Calculated properties

| crystal | symmetry | case | method | remark | density of states within about 0.2 eV of the Fermi energy [states/eV per atom] |
|---|---|---|---|---|---|
| In1 La1 Zn2 | - | film with its surfaces parallel to the (001) planes, ~8 Å thick, indexed on the ordered crystal's axes, outermost In replaced by Al | GGA-PBEsol | - | 0.602 |
| Mo1 Ta1(100) surface | P4/nmm | slab thickness = 4.8 Å | HSE12s | doubtful | 0.946 |
| Bi2 O1 Sc4(100) surface | I4/mmm | slab thickness = 4.3 Å | HSE06 | - | 0.680 |
| Bi1 La1 Y1 | I4/mmm | - | SOGGA | - | 1.049 |
| C1 Mo2 Pt1(10-10) surface | P-3m1 | slab thickness = 7.5 Å | LDA | - | 0.711 |
| Mo1 Pd1 Ti2(110) surface | Fm-3m | slab thickness = 6.6 Å | r²SCAN | - | 0.879 |
| Cu5 Rh1 | P4/mmm | - | r2SCAN+rVV10 | - | 0.631 |
| Mo1 Rh1 Zr6(100) surface | I4/mmm | slab thickness = 4.6 Å | r²SCAN | - | 1.092 |